crystal	space group	case	theory	formation energy at the VBM for charge state +1 [eV]	formation energy at the VBM for charge state 0 [eV]	formation energy at the VBM for charge state -1 [eV]
Y₂Mo₃O₁₂	Pba2, No. 32	Mg_Y center, site 4c at 0.19 0.5 0.47, in the growth that favours it most	r2SCAN with HSE06 band edges	1.42	2.51	3.96